[HSE06 on r2SCAN geometries] amorphous InGaZnO₄ (a-InGaZnO₄), O atom (bonded to 3 In and 1 Zn at 2.06 to 2.20 Å), defect-free, melt-quenched sample 3 (remark: such values missed their lab check; a learned potential made the glass): ¹⁷O quadrupole coupling C_Q (eQV_zz/h) = 2.12 MHz